HSE06 ΔSCF on r2SCAN+rVV10 geometries predicts that a surface Y atom (bonded to 5 O; 1.2 Å below the surface's top heavy atom; one of 3 alike) of hydroxylated cubic bixbyite Y₂O₃(111) (3.1 bridging OH/nm²) (remark: its lab check passed, but had no case like this; its calibration, in a metal, may not carry over; less sure for a transition metal in a compound) has an Y 3d5/2 CEBE (vs. vacuum, calibrated to one measured line) of 160.13 eV.